DFT results

Crystal  System  Theory  Remark  Result
a-In–Ga–Zn–O with cation ratio In:Ga:Zn = 1:3:2  O atom (bonded to 2 Ga and 1 Zn at 1.83 to 1.95 Å), defect-free, quenched sample 3  r²SCAN with semicore states  such values missed their lab check; a learned potential made the glass  quadrupole coupling C_Q of ¹⁷O 5.22 MHz
a-In–Ga–Zn–O with cation ratio In:Ga:Zn = 2:2:1  O atom (bonded to 2 In and 1 Zn; 3.21 Å from the defect) at interstitial H (charge +1; as a hydroxyl; nearest metals Zn at 2.5 Å, Zn at 2.7 Å, Ga at 2.8 Å, In at 2.8 Å and In at 2.9 Å)  LAK on r²SCAN geometries  such values missed their lab check; a learned potential made the glass  quadrupole coupling C_Q of ¹⁷O 5.24 MHz
amorphous InGaZnO4 of low density (5.24 g/cm³)  O atom (bonded to 2 In and 2 Zn at 2.02 to 2.15 Å), defect-free, quenched sample 5  r²SCAN  such values missed their lab check; a learned potential made the glass  quadrupole coupling C_Q of ¹⁷O 1.47 MHz; field-gradient asymmetry η 0.09
a-In₂O₃  O atom (bonded to 4 In; 3.93 Å from the defect) at interstitial H (charge -1; as a hydroxyl; nearest metals In at 2.6 Å, In at 2.7 Å, In at 2.7 Å, In at 3.2 Å and In at 3.2 Å)  HSE06 on r²SCAN geometries  such values missed their lab check; a learned potential made the glass; it may ionize in a larger cell; metals trap two of the electrons, and in HSE06 such forms are almost never as stable as charge +1; includes a lasting rearrangement of the glass  quadrupole coupling C_Q of ¹⁷O 2.39 MHz
amorphous Ga-Zn-O with Ga:Zn = 5:1  O atom (bonded to 2 Ga and 1 Zn; 3.22 Å from the defect) at an O vacancy (charge 0; the missing O was bonded to 3 Ga; nearest metals Ga at 1.5 Å, Ga at 1.9 Å, Ga at 2.5 Å, Ga at 3.1 Å and Ga at 3.5 Å)  r²SCAN  such values missed their lab check; a learned potential made the glass  quadrupole coupling C_Q of ¹⁷O 4.69 MHz; field-gradient asymmetry η 0.44
amorphous In-Zn oxide (In:Zn = 1:1)  O atom (bonded to 2 In and 2 Zn; 2.85 Å from the defect) at an O vacancy holding one H (charge -1; as H on metal; the missing O was bonded to 3 In and 1 Zn; nearest metals In at 1.7 Å, In at 2.3 Å, In at 2.5 Å, In at 2.5 Å and Zn at 3.5 Å)  LAK on r²SCAN geometries  such values missed their lab check; a learned potential made the glass; it may ionize in a larger cell; metals trap two of the electrons, and in HSE06 such forms are almost never as stable as charge +1  quadrupole coupling C_Q of ¹⁷O -1.32 MHz
amorphous In-Ga-Zn oxide (In:Ga:Zn = 1:1:4)  O atom (bonded to 1 In, 1 Ga and 1 Zn; 3.73 Å from the defect) at an O vacancy holding two H (charge +2; as one H on metal and a hydroxyl; the missing O was bonded to 1 Ga and 2 Zn; nearest metals Ga at 1.8 Å, Zn at 1.9 Å, Zn at 2.9 Å, Ga at 3.3 Å and Zn at 3.4 Å)  LAK on r²SCAN geometries  such values missed their lab check; a learned potential made the glass  quadrupole coupling C_Q of ¹⁷O 4.69 MHz
a-In–Ga–Zn–O with cation ratio In:Ga:Zn = 3:2:1  O atom (neighbours Ga at 1.80 Å (which has 4 O), Zn at 1.95 Å (5 O), Ga at 2.10 Å (6 O); 2.88 Å from the defect) at interstitial H (charge -1; as H on metal; nearest metals In at 1.9 Å, In at 2.0 Å, Ga at 2.8 Å, Ga at 3.0 Å and In at 3.5 Å)  LAK on r²SCAN geometries  such values missed their lab check; a learned potential made the glass; the structure isn't a minimum in HSE06; usually not the lowest form at this charge  quadrupole coupling C_Q of ¹⁷O -3.45 MHz; field-gradient asymmetry η 0.69
amorphous In-Zn-O with In:Zn = 1:3  O atom (bonded to 2 In and 2 Zn at 2.01 to 2.15 Å), defect-free, quenched sample 4  HSE06 on r²SCAN geometries  such values missed their lab check; a learned potential made the glass  quadrupole coupling C_Q of ¹⁷O -1.65 MHz
amorphous In-Zn-O with In:Zn = 5:1  O atom (bonded to 3 In and 1 Zn; 3.59 Å from the defect) at interstitial H (charge +1; as a hydroxyl; nearest metals In at 2.4 Å, In at 2.5 Å, In at 2.6 Å, In at 2.8 Å and In at 3.3 Å)  LAK on r²SCAN geometries  such values missed their lab check; a learned potential made the glass  quadrupole coupling C_Q of ¹⁷O 1.69 MHz
a-In–Ga–Zn–O with cation ratio In:Ga:Zn = 3:1:1  O atom (bonded to 2 In and 2 Zn at 1.94 to 2.36 Å), defect-free, quenched sample 4  HSE06 on r²SCAN geometries  such values missed their lab check; a learned potential made the glass  quadrupole coupling C_Q of ¹⁷O -4.96 MHz
amorphous In-Ga oxide (In:Ga = 3:1)  O atom (bonded to 4 In; 3.98 Å from the defect) at an O vacancy (charge +2; the missing O was bonded to 3 In; nearest metals In at 2.3 Å, In at 2.4 Å, In at 2.5 Å, In at 2.8 Å and Ga at 3.7 Å)  LAK on r²SCAN geometries  such values missed their lab check; a learned potential made the glass  quadrupole coupling C_Q of ¹⁷O 2.86 MHz
a-In–Ga–Zn–O with cation ratio In:Ga:Zn = 4:1:1  O atom (bonded to 2 In and 1 Ga; to 3 In and 1 Ga without the defect; 2.64 Å from the defect) at interstitial H (charge -1; as H on metal; nearest metals In at 1.9 Å, In at 2.0 Å, Ga at 2.8 Å, In at 3.0 Å and In at 3.1 Å)  r²SCAN  such values missed their lab check; a learned potential made the glass; usually not the lowest form at this charge  quadrupole coupling C_Q of ¹⁷O 4.36 MHz; field-gradient asymmetry η 0.33
amorphous Ga-Zn-O with Ga:Zn = 1:1  O atom (bonded to 2 Ga and 2 Zn; 2.87 Å from the defect) at an O vacancy (charge +2; the missing O was bonded to 1 Ga and 3 Zn; nearest metals Zn at 2.0 Å, Zn at 2.3 Å, Zn at 2.5 Å, Ga at 3.2 Å and Ga at 3.2 Å)  HSE06 on r²SCAN geometries  such values missed their lab check; a learned potential made the glass; includes a lasting rearrangement of the glass  quadrupole coupling C_Q of ¹⁷O 2.84 MHz
amorphous In-Ga-Zn oxide (In:Ga:Zn = 3:1:2)  O atom (bonded to 3 In and 1 Zn; 3.48 Å from the defect) at interstitial H (charge -1; as a hydroxyl; nearest metals Ga at 2.3 Å, In at 2.7 Å, In at 2.7 Å, Zn at 3.1 Å and In at 3.2 Å)  HSE06 on r²SCAN geometries  such values missed their lab check; a learned potential made the glass; metals trap two of the electrons, and in HSE06 such forms are almost never as stable as charge +1; includes a lasting rearrangement of the glass; the sign means little, as η is near 1  quadrupole coupling C_Q of ¹⁷O 2.10 MHz
amorphous In-Ga-O with In:Ga = 1:2  O atom (bonded to 2 In and 2 Ga; 3.77 Å from the defect) at an O vacancy holding one H (charge +1; as H on metal; the missing O was bonded to 4 In; nearest metals In at 2.1 Å, In at 2.2 Å, In at 2.3 Å, Ga at 3.3 Å and In at 3.6 Å)  LAK on r²SCAN geometries  such values missed their lab check; a learned potential made the glass  quadrupole coupling C_Q of ¹⁷O 2.81 MHz
amorphous In-Ga-Zn oxide (In:Ga:Zn = 4:2:3)  O atom (bonded to 2 In, 1 Ga and 1 Zn at 1.84 to 2.61 Å), defect-free, quenched sample 2  LAK on r²SCAN geometries  such values missed their lab check; a learned potential made the glass  quadrupole coupling C_Q of ¹⁷O 3.50 MHz
amorphous Ga-Zn-O with Ga:Zn = 1:2  O atom (bonded to 1 Ga and 3 Zn; 3.05 Å from the defect) at interstitial H (charge +1; as a hydroxyl; nearest metals Zn at 2.3 Å, Ga at 2.4 Å, Ga at 2.8 Å, Zn at 3.0 Å and Zn at 3.1 Å)  LAK on r²SCAN geometries  such values missed their lab check; a learned potential made the glass; includes a lasting rearrangement of the glass  quadrupole coupling C_Q of ¹⁷O -2.97 MHz
a-In–Ga–Zn–O with cation ratio In:Ga:Zn = 5:1:3  O atom (bonded to 4 In; 3.72 Å from the defect) at an O vacancy (charge 0; the missing O was bonded to 2 In, 1 Ga and 1 Zn; nearest metals In at 1.6 Å, In at 2.0 Å, Zn at 2.5 Å, Ga at 2.8 Å and Zn at 3.6 Å)  HSE06 on r²SCAN geometries  such values missed their lab check; a learned potential made the glass; the sign means little, as η is near 1  quadrupole coupling C_Q of ¹⁷O -2.54 MHz
amorphous In-Ga-O with In:Ga = 1:1  O atom (bonded to 2 In and 1 Ga; 3.07 Å from the defect) at interstitial H (charge +1; as a hydroxyl; nearest metals Ga at 2.4 Å, In at 2.7 Å, Ga at 3.0 Å, Ga at 3.0 Å and In at 3.1 Å)  HSE06 on r²SCAN geometries  such values missed their lab check; a learned potential made the glass; the sign means little, as η is near 1  quadrupole coupling C_Q of ¹⁷O 2.52 MHz
a-In–Ga–Zn–O with cation ratio In:Ga:Zn = 1:2:1  O atom (bonded to 1 In and 3 Ga at 1.91 to 2.58 Å), defect-free, quenched sample 3  r²SCAN with semicore states  such values missed their lab check; a learned potential made the glass  quadrupole coupling C_Q of ¹⁷O 4.77 MHz
a-In–Ga–Zn–O with cation ratio In:Ga:Zn = 10:1:1  O atom (bonded to 3 In and 1 Zn; 3.56 Å from the defect) at an O vacancy (charge 0; the missing O was bonded to 3 In; nearest metals In at 2.0 Å, In at 2.1 Å, In at 2.3 Å, In at 2.9 Å and Zn at 3.2 Å)  r²SCAN  such values missed their lab check; a learned potential made the glass; it may ionize in a larger cell  quadrupole coupling C_Q of ¹⁷O -2.78 MHz; field-gradient asymmetry η 0.58
amorphous Ga-Zn-O with Ga:Zn = 2:1  O atom (bonded to 3 Ga and 1 Zn; to 3 Ga without the defect; 2.61 Å from the defect) at an O vacancy holding one H (charge +1; as H on metal; the missing O was bonded to 2 Ga and 1 Zn; nearest metals Ga at 1.8 Å, Zn at 2.0 Å, Ga at 2.5 Å, Zn at 3.1 Å and Ga at 3.3 Å)  r²SCAN  such values missed their lab check; a learned potential made the glass  quadrupole coupling C_Q of ¹⁷O 3.21 MHz; field-gradient asymmetry η 0.56
a-In–Ga–Zn–O with cation ratio In:Ga:Zn = 2:1:2  O atom (bonded to 1 In, 1 Ga and 2 Zn; 3.63 Å from the defect) at an O vacancy (charge +2; the missing O was bonded to 1 Ga and 3 Zn; nearest metals Ga at 1.8 Å, Zn at 2.0 Å, Zn at 2.2 Å, Zn at 2.7 Å and In at 3.6 Å)  LAK on r²SCAN geometries  such values missed their lab check; a learned potential made the glass  quadrupole coupling C_Q of ¹⁷O 2.94 MHz